First-principles data

Q: What does MACE-MPA-0 (machine-learned potential) give for Nb4Co3Ir in #6 (remark: doubtful: the cell and its end members may not have kept one structure)?
A: The formation energy referenced to the Pnma phases of NbCo and NbIr is 6.576 meV per atom.